Calculated properties

A Zn atom (bonded to 4 O at 1.91 to 2.06 Å) (the 3rd highest in coupling of 3 such) in amorphous Ga-Zn oxide (Ga:Zn = 1:2) (defect-free, quenched sample 4) was studied in r2SCAN (remark: such values missed their lab check; a learned potential made the glass), where its ⁶⁷Zn quadrupolar coupling constant C_Q equals -22.4 MHz and its electric field gradient asymmetry parameter equals 0.77.